Calculations on N_O defect near the interface between amorphous HfO₂ and the amorphous InGaZn₄O₇ beneath it (site in the amorphous HfO₂ film, 5.5 Å off interface 2, CN = 4 (Hf)) with DFT-r2SCAN (remark: one site in one model; one charge is only metastable; includes a wider rearrangement of the stack; not converged with the cell's size; the same calculation in HSE06 missed its lab check) yield a defect level (+5/+4) above EV of a-InGaZn₄O₇ of 1.40 eV, a defect level (+4/+3) above EV of a-InGaZn₄O₇ of 1.46 eV, a defect level (+4/-1) above EV of a-InGaZn₄O₇ of 1.39 eV, a defect level (+3/+2) above EV of a-InGaZn₄O₇ of 1.46 eV, a defect level (+2/+1) above EV of a-InGaZn₄O₇ of 1.61 eV and a defect level (+1/0) above EV of a-InGaZn₄O₇ of 1.64 eV. Calculations on defect complex of C_O and H near the interface of amorphous Al₂O₃ on amorphous InGaZn₄O₇ (1.9 Å into the a-InGaZn₄O₇ from interface 1) with DFT-r2SCAN (remark: one site in one model; a metastable level in HSE06; the glass itself may hold the carrier; the passivant doesn't stay bonded at the defect; includes a wider rearrangement of the stack; the same calculation in HSE06 missed its lab check) yield a defect level (+4/+3) above EV of a-InGaZn₄O₇ of 0.50 eV and a defect level (+1/0) above EV of a-InGaZn₄O₇ of 0.69 eV.